r²SCAN run on In-Ga-Zn oxide (amorphous, 1:4:1 metal atomic ratio), O atom (bonded to 1 In and 2 Ga at 1.99 to 2.11 Å), quenched structure 8, no defects (remark: such values missed their lab check; a learned potential made the glass) finished: quadrupole coupling C_Q of ¹⁷O = 3.40 MHz, field-gradient asymmetry η = 0.81
HSE06 on r2SCAN geometries run on indium gallium oxide (amorphous, 3 In per 1 Ga), O atom (bonded to 3 In and 1 Ga; 2.66 Å from the defect) at interstitial H (charge +1; as a hydroxyl; nearest metals Ga at 2.2 Å, In at 2.6 Å, In at 2.6 Å, In at 2.7 Å and In at 2.7 Å) (remark: such values missed their lab check; a learned potential made the glass) finished: quadrupole coupling C_Q of ¹⁷O = 2.75 MHz
r²SCAN run on amorphous Ga-Zn oxide (Ga:Zn = 2:1), O atom (bonded to 1 Ga and 2 Zn; 2.10 Å from the defect) at an O vacancy with one H 3.6 Å away (charge -1; as H on metal; the missing O was bonded to 2 Ga and 1 Zn; the metals nearest to the vacant site are Ga at 1.5 Å, Ga at 1.6 Å, Zn at 2.1 Å, Ga at 3.2 Å and Ga at 3.2 Å) (remark: such values missed their lab check; a learned potential made the glass; metals trap two of the electrons; includes a lasting rearrangement of the glass) finished: quadrupole coupling C_Q of ¹⁷O = 4.32 MHz, field-gradient asymmetry η = 0.58
HSE06 on r2SCAN geometries run on gallium zinc oxide (amorphous, 1 Ga per 5 Zn), O atom (neighbours Ga at 1.92 Å (which has 3 O), Zn at 1.92 Å (4 O), Zn at 2.11 Å (4 O), Zn at 2.16 Å (5 O); 2.72 Å from the defect) at an O vacancy holding one H (charge -1; as H on metal; the missing O was bonded to 1 Ga and 2 Zn; nearest metals Ga at 1.5 Å, Zn at 1.5 Å, Zn at 1.9 Å, Zn at 3.1 Å and Zn at 3.2 Å) (remark: such values missed their lab check; a learned potential made the glass; it may ionize in a larger cell; metals trap two of the electrons, and in HSE06 such forms are almost never as stable as charge +1) finished: quadrupole coupling C_Q of ¹⁷O = 2.15 MHz, field-gradient asymmetry η = 0.56
LAK on r2SCAN geometries run on indium gallium oxide (amorphous, 1 In per 5 Ga), O atom (bonded to 1 In and 2 Ga; 3.64 Å from the defect) (the higher in coupling of 2 such) at interstitial H (charge -1; as a hydroxyl; nearest metals Ga at 2.2 Å, In at 2.6 Å, Ga at 2.8 Å, Ga at 2.8 Å and Ga at 3.1 Å) (remark: such values missed their lab check; a learned potential made the glass; metals trap two of the electrons, and in HSE06 such forms are almost never as stable as charge +1; includes a lasting rearrangement of the glass) finished: quadrupole coupling C_Q of ¹⁷O = 6.20 MHz
LAK on r2SCAN geometries run on amorphous Ga-Zn oxide (Ga:Zn = 5:1), O atom (bonded to 3 Ga and 1 Zn; to 3 Ga without the defect; 3.50 Å from the defect) at an O vacancy holding one H (charge +1; as H on metal; the missing O was bonded to 3 Ga; nearest metals Ga at 1.6 Å, Ga at 2.0 Å, Ga at 3.0 Å, Ga at 3.1 Å and Zn at 3.3 Å) (remark: such values missed their lab check; a learned potential made the glass; includes a lasting rearrangement of the glass) finished: quadrupole coupling C_Q of ¹⁷O = 3.73 MHz
HSE06 on r2SCAN geometries run on amorphous In-Zn oxide (In:Zn = 2:1), O atom (bonded to 3 In; 2.97 Å from the defect) at an O vacancy (charge 0; the missing O was bonded to 3 In and 1 Zn; nearest metals Zn at 1.8 Å, In at 1.8 Å, In at 2.5 Å, In at 2.7 Å and Zn at 3.8 Å) (remark: such values missed their lab check; a learned potential made the glass) finished: quadrupole coupling C_Q of ¹⁷O = 3.97 MHz
HSE06 on r2SCAN geometries run on indium gallium oxide (amorphous, 1 In per 2 Ga), O atom (bonded to 3 Ga; 3.24 Å from the defect) at an O vacancy holding one H (charge -1; as H on metal; the missing O was bonded to 3 Ga; nearest metals Ga at 1.9 Å, Ga at 2.1 Å, Ga at 2.4 Å, Ga at 2.7 Å and Ga at 3.4 Å) (remark: such values missed their lab check; a learned potential made the glass; it may ionize in a larger cell; metals trap two of the electrons, and in HSE06 such forms are almost never as stable as charge +1) finished: quadrupole coupling C_Q of ¹⁷O = 5.26 MHz